Simulation summary

Ga₂SiS [I-42d, No. 122], +2% uniaxial strain along [100], other dimensions held
functional: HSE06
calculated smallest direct gap: 2.022 eV
energy relative to the unstrained cell: 2.755 meV/atom
uniaxial stress, positive in tension: 2.015 GPa

MoAl₂ [Cmmm, No. 65]
functional: LAK
density of states within about 0.2 eV of the Fermi level: 0.689 states/eV per atom

CsRb₂Au₃Bi₂ [R-3m, No. 166]
functional: HSE06
remark: doubtful: it includes the strain energy of another functional's geometry
formation energy: -0.4 eV/atom

ZrPd₃ [Pm-3m, No. 221], on the lattice of TiPd3
functional: optPBE-vdW
density of states within about 0.2 eV of the Fermi level: 0.339 states/eV per atom
mean Fermi velocity: 2.901 10⁵ m/s

CoNi₃F₄Br₄ [Cm, No. 8]
functional: r²SCAN
remark: not the ground state
magnetic moment: 0.8 μB/atom

W₂Ru₃Cu₃ [Amm2, No. 38]
functional: PBEsol
formation energy: 0.1 eV/atom

MoN [P6₃/mmc, No. 194], +1.5% uniaxial strain along [0001], other dimensions held
functional: r²SCAN
resistivity from phonons at 300 K (in the basal plane): 14.96 μΩ cm
resistivity from phonons at 300 K (along c): 62.58 μΩ cm
electron-phonon coupling constant λ: 0.775
electrons' mean free path at 300 K: 4.193 nm

Rh₂In₃ [P-3m1, No. 164], at 4 GPa
functional: PET-OMat-S (machine-learned potential)
remark: without LO-TO splitting
highest zone-center phonon: 201 cm-1

LaNi₄Ge [Cmmm, No. 65]
functional: PBEsol
volume: 14 Å³/atom

PdNiO₂ [R-3m, No. 166], +1% biaxial strain in the (0001) plane, other dimensions held
functional: r²SCAN
remark: without LO-TO splitting
highest zone-center phonon: 616 cm-1

Zr₃TiNb₂N₆ [C2/m, No. 12]
functional: r2SCAN+D3(BJ)
density of states within about 0.4 eV of the Fermi level: 0.384 states/eV per atom
energy of mixing from ZrNbN2 and ZrTiN2 in the P4/mmm structure: -13.03 meV/atom

Ba₂Br₅ [Ibam, No. 72], -2.25% biaxial strain in the (001) plane, other dimensions held
functional: HSE06
density of states within about 0.4 eV of the Fermi level: 0.173 states/eV per atom
energy relative to the unstrained cell: 6.256 meV/atom
mean in-plane stress, positive in tension: -1.433 GPa

Zn₂Ga₂O₅ [R3m, No. 160], -3% biaxial strain in the (10-10) plane
functional: mBEEF
calculated band gap: 1.9 eV

Hf₂ZrIr₆Pt₃ [C2/m, No. 12]
functional: r²SCAN
lowest optical phonon at the zone centre (negative if imaginary): 88.91 cm⁻¹

YSc₃S₆ [Cm, No. 8]
functional: r2SCAN+D3(BJ)
formation energy: -2.3 eV/atom

Hf₂Zr₂Se₅Te₃ [Pm, No. 6]
functional: HSE06+D3(BJ)
volume: 26 Å³/atom

NaBaNb₂O₆ [P4/mmm, No. 123]
functional: HSE06
lowest optical phonon at the zone centre (negative if imaginary): 54.26 cm⁻¹

KGaSiS4 [I-4]
functional: LDA
hole mass (harmonic mean over directions): 1.612 m_e
shear modulus (Hill average): 16.29 GPa
Young's modulus (Hill average): 41.16 GPa
elastic constant C11: 60.64 GPa
elastic constant C12: 17.11 GPa

LaZn₃ [Pmmn, No. 59], on the lattice of LaAl3
functional: r2SCAN+SOC
calculated band gap: 0.0 eV

GaAlAsSb [P3m1], at 8 GPa
functional: TASK
calculated smallest direct gap: 1.749 eV

Cu4Zn2Si2Se5S3 [P1]
functional: PBEsol
bulk modulus: 79 GPa

gamma-Si₃N₄
functional: PET-OMAD-S (machine-learned potential)
mean lattice thermal conductivity at 300 K: 111.9 W/(m K)
mean lattice thermal conductivity at 300 K with a single isotope of each element: 115.7 W/(m K)
experiment: Si3N4 (β, P63/m): thermal conductivity 30 W/(m K) (ceramic, 298 K, hot-pressed)

RbKAu₂Se₂ [P-3m1, No. 164]
functional: PBEsol
bulk modulus: 37 GPa

La₂AsTe [P4/mmm, No. 123]
functional: r²SCAN
elastic constant C13: 18.22 GPa
elastic constant C33: 157.4 GPa
elastic constant C44: 22.38 GPa
Poisson's ratio (Hill average): 0.265
longitudinal speed of sound in a polycrystal: 4.254 km/s
transverse speed of sound in a polycrystal: 2.404 km/s